{"compound": "ordered In0.75Ga0.25Sb", "space_group": "P-43m, no. 215", "method": "MACE-MPA-0 (machine-learned potential)", "incompressibility [GPa]": 43}